Calculated properties

- indium fluoride (InF3) (#167): GW (G0W0@PBEsol) calculated energy band gap 7.4 eV; vs experimental value: band gap 8.2 eV